DFT results

Q: What does PBEsol ΔSCF on r2SCAN+rVV10 geometries give for a C atom (in a molecule with no bond to the surface; bonded to H, 2 C and Hf; one of 10 alike) of intact adsorbed HfCp2Cl2 on a-SiO2 with OH coverage of 4.1 nm⁻² (surface coverage 0.69 nm⁻²) (remark: not checked against measurements; one small patch, and a learned potential made the glass; the surface is metastable, as it has a lower form)?
A: The core-level C 1s binding-energy shift (relative to C bonded to H, 2 C and Hf in gaseous HfCp2Cl2) is -0.50 eV.

Task: estimate the r2SCAN ΔSCF on r2SCAN+rVV10 geometries result for a C atom (in a molecule with no bond to the surface; bonded to O and 2 C; one of 2 alike) of intact adsorbed acetylacetone (enol) on hydroxylated α-Al2O3(0001) (15.3 bridging OH/nm²) (surface coverage 0.73 nm⁻²) (remark: not checked against measurements; less sure, as electrons probably drifted into a level that the hole pulls down).
Answer: core-level C 1s binding-energy shift (relative to C bonded to O and 2 C in gaseous Hacac, C-O 1.25 Å, C-C 1.43 to 1.50 Å) -0.91 eV and final-state (screening) part of the C 1s shift (relative to C bonded to O and 2 C in gaseous Hacac, C-O 1.25 Å, C-C 1.43 to 1.50 Å) -0.95 eV